## Ga3Al5As8 (Cm), neutral As-on-Ga antisite (site 2 of 2), 64-atom cell, from the pure elements
r2SCAN+SOC results
remark: doubtful: it includes the strain energy of another functional's geometry
ΔEf: 2.36 eV

## Hf2InNi4Zn, (10-10)-oriented film, roughly 7 Å in thickness, outermost Ni sites occupied by Pt
r²SCAN results
electronic density of states near the Fermi level (within about 0.2 eV): 0.691 states/eV per atom

## SnSbTe3 (P21/m)
r2SCAN+rVV10 results
electronic density of states near the Fermi level (within about 0.2 eV): 0.445 states/eV per atom

## BaPPd (P-6m2)
LDA results
remark: doubtful: it includes the strain energy of another functional's geometry
formation energy from the elements: -0.99 eV per atom